First-principles data

DFT-HSE06 gives an oxygen vacancy paired with gallium-site tin (V$_{O}$–Sn$_{Ga}$) in β-Ga$_2$O$_3$ (Ga site with 6 O at avg. 2.00 Å and O site with 4 Ga at avg. 2.01 Å, spin moment 1 μB for charge +2 and 0 μB for charge +1, metastable state at charges +2 and +1) (remark: one charge is never the lowest (negative U); the pair isn't bound at some charges; such energies were too low in their lab check) an E$_{em}$^vert (e⁻ capture, initial q = +2) of 0.56 eV and a vertical photoionisation energy for electron release from charge state +1 of 3.02 eV.
rev-vdW-DF2 gives the reaction MoF6* → MoF5* + F* on Si-terminated tetragonal MoSi2(112) precovered with 6.5 CH3 per nm² (1.24 nm² cell) (remark: this method missed its lab check on clean surfaces' barriers; the layer has a lower arrangement that the search missed; the saddle has no imaginary mode on a rigid slab; the surface itself rearranges; the layer rearranges into a higher form than its reference, and a lower one may exist; may include a further rebuilding of the surface; any barrier to entering the layer is left out; the saddle is mainly another motion than the bond's breaking) an E$_{TS}$ relative to the gas-phase reactant of -0.34 eV.
r2SCAN on HSE06 geometries gives hydrogen at an interstitial site paired with aluminum-site calcium (H$_{i}$–Ca$_{Al}$) in α-Al$_2$O$_3$ (charge +2, spin 1, about C1 symmetry, nucleus: O with 4 Al at 1.88 to 2.12 Å and 1 O at 2.14 Å, 7.11 Å from the atom with the most spin) (remark: in a test radical the isotropic part was over 25% off the all-electron value) a ¹⁷O isotropic hyperfine coupling constant of -36.6 MHz and an anisotropic part b of the ¹⁷O hyperfine interaction (A∥ = a$_{iso}$ + 2b) of -34.6 MHz.
r2SCAN+rVV10 gives Y:HfO$_2$ in the antipolar Pbca phase, 6.25 cation% Y, with compensating V_O on 1.56% of O sites (+1% biaxial strain relative to the polar phase's (001) plane, lowest-energy orientation for this phase, one Hf$_{30}$Y$_2$O$_{63}$ SQS cell) a V per cation of 33.60 Å^3 and a mean in-plane stress (tensile positive) of 3.2 GPa.
RPBE//rev-vdW-DF2 gives cyclo[CCH$_2$CH$_2$CCHCH$_2$CHCH]* → cyclo[CCCH$_2$CH$_2$CCHCH$_2$CH]* + H* on Ir(100) an activation energy (E$_a$) relative to the adsorbed reactant state of 0.17 eV.
RPBE//r2SCAN+rVV10 predicts that the reaction Ge-O-H* + Zr(NMe2)4 → Ge-O-Zr(NMe2)3* + HNMe2 (next cycle's ligand exchange; following O-H* + GeCl4 → O-GeCl3* + HCl and then O-GeCl3* + H2O → O-GeCl2(OH)* + HCl and then O-GeCl2(OH)* + H2O → O-GeCl(OH)2* + HCl and then O-GeCl(OH)2* + H2O → O-Ge(OH)3* + HCl; the grafted Ge is bonded to one O of the surface) on (101) surface of α-cristobalite SiO$_2$ with 4.9 Q³ silanols per nm² (1.63 nm² supercell) (remark: not checked against measurements) has an E(pre-reaction complex) − E(surface) − E(gas-phase reactant) of 0.11 eV, a net energy change from isolated reactants to isolated products of -0.77 eV, an E(separated products) − E(separated reactants) at the best site found of -0.37 eV, a reaction energy ΔE from non-interacting reactants to adsorbed products, desorption not included of -0.70 eV and a desorption energy of the gas-phase product of -0.07 eV.
HSE06 on r2SCAN+rVV10 geometries gives a Pca2_1 ZrO$_2$ (011) slab in vacuum (8 cation layers) (polar along c, F⁻ addition (positive face) paired with O-to-F exchange (negative face), 2 of each per cell, in-plane area 38 Å²) (remark: not checked against measurements; includes the effect of the field from its faces' net charge; the bare film is only metastable; it may have no barrier to the lower form; only metastable) a reaction energy ΔE$_r$ of the bare film with HF, releasing H$_2$O, per pair of charges placed on the faces (negative if exothermic) of -2.283 eV.
HSE06 on r2SCAN geometries gives an O atom (bonded to 2 In and 2 Ga; 3.56 Å from the defect) at interstitial H (charge -1; as H on metal; nearest metals Ga at 1.7 Å, In at 1.9 Å, Ga at 2.8 Å, Ga at 3.0 Å and Ga at 3.0 Å) in non-crystalline In–Ga–Zn oxide with [In]:[Ga]:[Zn] = 2:3:1 (remark: such values missed their lab check; a learned potential made the glass; usually not the lowest form at this charge) a ¹⁷O quadrupole coupling constant (C_Q) of 3.34 MHz.